DFT-r2SCAN run on amorphous Ga-Zn oxide (Ga:Zn = 1:1), Ga atom (bonded to 4 O; 2.86 Å from the defect) at an O vacancy with one H 2.5 Å away (charge -1; as H on metal; the missing O was bonded to 1 Ga and 2 Zn; the metals nearest to the vacant site are Ga at 1.6 Å, Zn at 1.7 Å, Zn at 2.2 Å, Ga at 2.9 Å and Ga at 3.3 Å) (remark: not checked against measurements; a learned potential made the glass; metals trap two of the electrons; without the cell's charged background, about 0.2 eV higher per unit of positive charge; with the core hole its sign may differ) finished: initial-state Ga 1s core-level shift (CLS) from the mean Ga binding energy in the defect-free film = 0.03 eV, initial-state Ga 1s core-level binding energy shift relative to the same atom in the defect-free structure = -0.17 eV
r2SCAN+rVV10 run on clean (110)-oriented InAs surface, reaction Bi (adatom) + As (top layer) → Bi (top layer) + As (adatom) (incorporation of an adatom), 1.57 nm² cell (remark: not checked against measurements) finished: incorporation energy (negative if favourable) = 0.51 eV
DFT-r2SCAN run on amorphous In-Ga oxide (In:Ga = 2:1), O atom (bonded to 2 In and 2 Ga; 2.84 Å from the defect) at an O vacancy holding two H (charge 0; as two H on metals; the missing O was bonded to 2 In and 2 Ga; nearest metals In at 1.9 Å, Ga at 2.1 Å, In at 2.1 Å, Ga at 2.9 Å and Ga at 3.4 Å) (remark: such values missed their lab check; a learned potential made the glass; includes a lasting rearrangement of the glass) finished: C_Q (e²qQ/h) of ¹⁷O = 1.91 MHz, electric field gradient asymmetry parameter = 0.83
rev-vdW-DF2 run on Zn on B's site beside an adatom of H in free-standing monolayer h-BN finished: thermodynamically stable charge state with the Fermi level at mid-gap = 0.00 e